{"formula": "Mn5Fe3", "sg": "Cmmm", "case": "neutral interstitial nitrogen atom (N_i), 32-atom supercell", "xc": "r²SCAN", "remark": "doubtful: the cell may not be fully relaxed", "maximum atomic displacement in the host lattice [Å]": 0.080}
{"formula": "MgHgZn2Se4", "sg": "Cm", "xc": "EV93", "calculated largest gap near E_F [eV]": 1.330, "calculated energy gap between occupied and unoccupied states [eV]": 1.330}